{"formula": "GaBP2", "sg": "P-4m2", "case": "P = 2 GPa", "xc": "GW (G₀W₀@r²SCAN)", "computed smallest direct gap [eV]": 1.579}
{"formula": "RbIrTe2", "sg": "P-3m1", "xc": "HSE06", "computed smallest direct gap [eV]": 1.916, "hole mass (harmonic mean over directions) [m_e]": 0.697}
{"formula": "PtSnHf2Se8", "sg": "P3m1", "xc": "PBEsol+SOC", "remark": "doubtful: the gap is so narrow that the bands may be crossed or inverted", "computed smallest direct gap [eV]": 0.920}
{"formula": "CdCu2SiSeTe3", "sg": "Cm", "case": "[100] axis strained uniaxially by -2%", "xc": "HSE06", "computed smallest direct gap [eV]": 1.292, "energy relative to the unstrained cell [meV/atom]": 2.205, "uniaxial stress, positive in tension [GPa]": -1.323}